Computed values

* cubic K2SCl6 (Fm-3m, No. 225): PET-MAD-S 1.6+D3(BJ) (machine-learned potential) aggregate compressional wave velocity V_P 4.054 km s⁻¹, shear sound speed (polycrystalline) 2.446 km s⁻¹, Debye temperature (elastic) 276.7 K
* orthorhombic Al5P3Sb2 (Imm2, No. 44): DFT (PBEsol) aggregate compressional wave velocity V_P 6.036 km s⁻¹, shear sound speed (polycrystalline) 3.368 km s⁻¹, Debye temperature (elastic) 389.5 K
* Pd2NiAu (P4/mmm): DFT (PBEsol) aggregate compressional wave velocity V_P 4.475 km s⁻¹, shear sound speed (polycrystalline) 2.063 km s⁻¹, Debye temperature (elastic) 285.8 K
* orthorhombic lithium vanadium fluoride LiVF4 (Cmmm, No. 65): WC aggregate compressional wave velocity V_P 5.680 km s⁻¹, shear sound speed (polycrystalline) 3.201 km s⁻¹, Debye temperature (elastic) 478.3 K